Computed values

tetragonal Li2YUF8 (I-4)
functional: r2SCAN+U shifted to the HSE06 gap
lowest photon energy with direct absorption coefficient α_dir ≥ 1 μm⁻¹: 3.29 eV
theoretical blueshift of the absorption onset from the bandgap: 0.09 eV
lowest photon energy with direct absorption coefficient α_dir ≥ 10 μm⁻¹: 3.92 eV
coefficient of direct absorption for 589 nm light: 0.00 per μm
η_max of an ideal 0.5 μm thick solar cell (direct transitions only): 1.2 %

triclinic C14H10O2N4 (P-1)
functional: r2SCAN+rVV10 shifted to the HSE06 gap
lowest photon energy with direct absorption coefficient α_dir ≥ 1 μm⁻¹: 4.13 eV
theoretical blueshift of the absorption onset from the bandgap: 0.15 eV
lowest photon energy with direct absorption coefficient α_dir ≥ 10 μm⁻¹: 4.44 eV
coefficient of direct absorption for 589 nm light: 0.00 per μm
η_max of an ideal 0.5 μm thick solar cell (direct transitions only): 0.0 %

monoclinic Na4P4O8N4H4·2H2O (C2/c)
functional: r2SCAN shifted to the HSE06 gap
lowest photon energy with direct absorption coefficient α_dir ≥ 1 μm⁻¹: 7.73 eV
theoretical blueshift of the absorption onset from the bandgap: 1.30 eV
lowest photon energy with direct absorption coefficient α_dir ≥ 10 μm⁻¹: 8.30 eV
coefficient of direct absorption for 589 nm light: 0.00 per μm
η_max of an ideal 0.5 μm thick solar cell (direct transitions only): 0.0 %

monoclinic Rb3La2BiSe6 (C2/m)
functional: r2SCAN shifted to the HSE06 gap + SOC
lowest photon energy with direct absorption coefficient α_dir ≥ 1 μm⁻¹: 2.79 eV
theoretical blueshift of the absorption onset from the bandgap: 0.05 eV
lowest photon energy with direct absorption coefficient α_dir ≥ 10 μm⁻¹: 2.79 eV
coefficient of direct absorption for 589 nm light: 0.00 per μm
η_max of an ideal 0.5 μm thick solar cell (direct transitions only): 7.2 %